When Ir adatom (single) on Ir(111), top layer Ir_3W in composition is calculated with r2SCAN+rVV10 (remark: the added element's arrangement is assumed), the dTS(ad–Ir), shortest, lowest-barrier hop is 2.41 Å, the height above the topmost atom of the clean surface at the saddle point of the lowest-barrier hop is 1.93 Å, the Bader partial charge at the lowest-barrier hop's transition state is -0.13 e and the unsigned Hirshfeld spin moment of the adatom in the transition state for the easiest hop is 1.25 Bohr magnetons.